DFT results

compound, space group, functional, result
Na3AgF6, P21/c, DFT (r2SCAN), minimum Ag–F interatomic distance 2.06 Å; minimum Na–F interatomic distance 2.20 Å
Rb2PbGeBr6, P21/c, r2SCAN+rVV10, minimum Ge–Br interatomic distance 2.78 Å; minimum Pb–Br interatomic distance 2.98 Å; minimum Rb–Br interatomic distance 3.42 Å